{"formula": "chlorine-passivated Si(100)-2×1 surface with one chlorine atom on each dimer atom", "case": "etch step Cl(g) → Cl (on the site's own Si and its neighbour Si), with the surface's Si-Si (the named bond) parted (the first reaction of Cl• near the Si-Si dimer bond of (*Si)2(*SiCl)SiCl; doped with As; As in place of a subsurface Si, two bonds from the site), 1.18 nm² cell", "xc": "r2SCAN+rVV10", "remark": "for very heavy doping, and the dopant's effect is uncertain by about 0.1 eV", "Δμz per cell (surface with adsorbed products − initial surface, z pointing out of the surface) [e Å]": -0.29}